Computed values

The Al_{Ta} defect in Aurivillius-phase Ta₂Bi₂SrO₉ (#36) was studied in HSE06 (remark: this charge state isn't settled), where its r_min(Al–O), charge state q = -2 equals 1.89 angstrom and its Al displacement from the ideal lattice site, charge state -2 equals 0.07 angstrom.
The Al_{Zn} defect in orthorhombic ordered Mg₀.₅Zn₀.₅O (#26) (ordered alloy) was studied in DD-RSH-CAM, where its r_min(Al–O), charge state q = +1 equals 1.78 angstrom and its Al displacement from the ideal lattice site, charge state +1 equals 0.01 angstrom.